Calculated properties

At the DFT-PBEsol level, the palladium germanide PdGe2 [Cmce, #64] (+4.5% uniaxial strain along [001]) shows an electronic DOS in a window of about ±0.4 eV centered on the Fermi energy of 0.367 states/eV per atom, a strain energy Es of 12.83 meV/atom and a uniaxial stress (tension positive) of 5.130 GPa.
At the DFT-PBEsol level, the scandium niobium oxide ScNb2O6 [P2_1, #4] (-1% uniaxial strain along [100]) shows an electronic DOS in a window of about ±0.4 eV centered on the Fermi energy of 0.393 states/eV per atom, a strain energy Es of 0.603 meV/atom and a uniaxial stress (tension positive) of -1.453 GPa.
According to v2-sregTM, Hf3TaAl2C2 [P-3m1] (P-3m1 order with 0% unlike pairs) has an electronic DOS in a window of about ±0.4 eV centered on the Fermi energy of 0.323 states/eV per atom.
At the optPBE-vdW level, the Hf-Ni-Co compound Hf8NiCo3 [P4/mmm, #123] shows an electronic DOS in a window of about ±0.4 eV centered on the Fermi energy of 1.019 states/eV per atom, a spin polarization around the Fermi energy of -7.30 % and a maximum site-projected spin moment of 0.710 μB.
According to DFT-HSE06, the Co-In compound CoIn2 [Fddd, #70] (-0.75% uniaxial strain along [001]) has an electronic DOS in a window of about ±0.4 eV centered on the Fermi energy of 0.454 states/eV per atom, a strain energy Es of 0.507 meV/atom and a uniaxial stress (tension positive) of -1.214 GPa.
At the DFT-PBEsol level, Pd3Ni3Ag2AuSn6 [R3] (-1% biaxial strain in the (10-10) plane) shows an electronic DOS in a window of about ±0.4 eV centered on the Fermi energy of 0.356 states/eV per atom, a strain energy Es of 2.054 meV/atom and an average in-plane stress (tensile positive) of -2.004 GPa.
At the DFT-r2SCAN level, Ir7Ge3Si [P-6m2, #187] shows an electronic DOS in a window of about ±0.4 eV centered on the Fermi energy of 0.502 states/eV per atom.
According to DFT-PBEsol, U2RuGa8 [P4/mmm] (+2.4% uniaxial strain along [001], other dimensions held) (remark: not the ground state) has an electronic DOS in a window of about ±0.4 eV centered on the Fermi energy of 1.198 states/eV per atom, a spin polarization around the Fermi energy of 38.68 %, a strain energy Es of 5.063 meV/atom and a uniaxial stress (tension positive) of 4.040 GPa.
At the mBEEF level, the hafnium zirconium titanium nitride HfZrTi6N8 [Fmmm, #69] (+4.5% shear strain between [100] and [010]) shows an electronic DOS in a window of about ±0.4 eV centered on the Fermi energy of 0.399 states/eV per atom.
According to DFT-r2SCAN, WNi2Si3 [Pmc21] (+1.5% biaxial strain in the (100) plane) has an electronic DOS in a window of about ±0.4 eV centered on the Fermi energy of 0.259 states/eV per atom, a strain energy Es of 4.777 meV/atom and an average in-plane stress (tensile positive) of 3.849 GPa.
At the rev-vdW-DF2 level, HfW4Se10 [P-3m1] shows an electronic DOS in a window of about ±0.4 eV centered on the Fermi energy of 0.450 states/eV per atom.
At the DFT-r2SCAN level, the zirconium titanium nitride ZrTiN2 [P2/m, #10] shows an electronic DOS in a window of about ±0.4 eV centered on the Fermi energy of 0.431 states/eV per atom and a total-energy difference E − E(ordered C2) of 18.71 meV/atom.
At the WC level, the titanium vanadium oxide Ti3VO8 [Immm, #71] (+1.5% biaxial strain in the (100) plane) shows an electronic DOS in a window of about ±0.4 eV centered on the Fermi energy of 0.287 states/eV per atom, a spin polarization around the Fermi energy of 90.11 % and a maximum site-projected spin moment of 0.873 μB.
According to DFT (LDA), the copper rhodium telluride CuRh2Te4 [Fd-3m, #227] has an electronic DOS in a window of about ±0.4 eV centered on the Fermi energy of 0.398 states/eV per atom.
According to OFR2, Fe7Co5PtNi [P4mm] (at 5 GPa) has an electronic DOS in a window of about ±0.4 eV centered on the Fermi energy of 0.809 states/eV per atom, a spin polarization around the Fermi energy of -64.80 % and a maximum site-projected spin moment of 2.929 μB.
At the MVS level, the Pd-Sn compound Pd8Sn3 [C2/m, #12] (+4.5% uniaxial strain along [100]) (remark: doubtful: the average over energy may be far from the value at the Fermi level itself, and can even change the other way) shows an electronic DOS in a window of about ±0.4 eV centered on the Fermi energy of 0.408 states/eV per atom.
According to DFT-PBEsol, the zirconium molybdenum silicide ZrMoSi [Pnma, #62] (-0.75% biaxial strain in the (001) plane) has an electronic DOS in a window of about ±0.4 eV centered on the Fermi energy of 0.472 states/eV per atom, a strain energy Es of 2.365 meV/atom and an average in-plane stress (tensile positive) of -2.939 GPa.
At the WC level, the Fe-Ga-Al compound FeGa4Al [I4/mcm, #140] (+3% uniaxial strain along [110]) shows an electronic DOS in a window of about ±0.4 eV centered on the Fermi energy of 0.596 states/eV per atom, a spin polarization around the Fermi energy of -15.76 % and a maximum site-projected spin moment of 0.467 μB.
According to DFT-PBEsol, Ta2Sn3S6Se4 [P3m1, #156] (at 0.5 GPa) has an electronic DOS in a window of about ±0.4 eV centered on the Fermi energy of 0.276 states/eV per atom.
At the DFT-r2SCAN level, the Mo-Ru compound MoRu12 [Im-3, #204] (on the lattice of MoAl12) shows an electronic DOS in a window of about ±0.4 eV centered on the Fermi energy of 1.271 states/eV per atom.
At the DFT (LDA) level, the Pt-Ni compound Pt5Ni [P4/mmm, #123] (spins alternating (001) planes) shows an electronic DOS in a window of about ±0.4 eV centered on the Fermi energy of 1.539 states/eV per atom and a maximum site-projected spin moment of 0.430 μB.
At the WC level, the Cu-Zn-Al compound Cu3ZnAl2 [Imma, #74] shows an electronic DOS in a window of about ±0.4 eV centered on the Fermi energy of 0.186 states/eV per atom.
At the DFT-r2SCAN level, Nb4W2Si3Ge [Amm2, #38] shows an electronic DOS in a window of about ±0.4 eV centered on the Fermi energy of 0.554 states/eV per atom.
According to DFT (LDA), HfSn3S6Te2 [P3m1, #156] has an electronic DOS in a window of about ±0.4 eV centered on the Fermi energy of 0.218 states/eV per atom.
At the HSE06+D3(BJ) level, C8H6N2O2Te4 [P-1, #2] (+1% biaxial strain in the (010) plane) shows an electronic DOS in a window of about ±0.4 eV centered on the Fermi energy of 0.062 states/eV per atom, a strain energy Es of 0.307 meV/atom and an average in-plane stress (tensile positive) of 0.233 GPa.
According to DFT-PBEsol, the Mn-Pd compound MnPd [P4/mmm, #123] has an electronic DOS in a window of about ±0.4 eV centered on the Fermi energy of 0.517 states/eV per atom and a maximum site-projected spin moment of 3.662 μB. As measured, MnPd (CuAuI type, P4/mmm) has an ordered moment of 4.4 μB (for Mn, 298 K, neutron diffraction).
At the DFT-r2SCAN level, the lead mercury telluride PbHgTe2 [C2/m, #12] (C2/m order) shows an electronic DOS in a window of about ±0.4 eV centered on the Fermi energy of 0.307 states/eV per atom.
At the optPBE-vdW level, the Hf-Zr-Zn compound HfZr2Zn3 [I4/mmm, #139] (I4/mmm order with 67% unlike pairs) shows an electronic DOS in a window of about ±0.4 eV centered on the Fermi energy of 0.502 states/eV per atom.
At the DFT-PBEsol level, the hafnium titanium nickel germanide Hf2TiNi4Ge4 [Immm, #71] (+1.6% uniaxial strain along [010]) shows an electronic DOS in a window of about ±0.4 eV centered on the Fermi energy of 0.459 states/eV per atom, a strain energy Es of 2.155 meV/atom and a uniaxial stress (tension positive) of 3.149 GPa.
At the DFT-r2SCAN level, Ir4Pt6Ni2CuAu3 [P1] shows an electronic DOS in a window of about ±0.4 eV centered on the Fermi energy of 1.079 states/eV per atom.
According to DFT-r2SCAN, Ti10ON [P-1, #2] (+2% uniaxial strain along [001]) has an electronic DOS in a window of about ±0.4 eV centered on the Fermi energy of 0.788 states/eV per atom, a strain energy Es of 3.670 meV/atom and a uniaxial stress (tension positive) of 3.774 GPa.
According to DFT-PBEsol, the Mn-Pd compound Mn7Pd9 [I4/mmm, #139] has an electronic DOS in a window of about ±0.4 eV centered on the Fermi energy of 0.480 states/eV per atom, a spin polarization around the Fermi energy of 12.89 % and a maximum site-projected spin moment of 3.824 μB.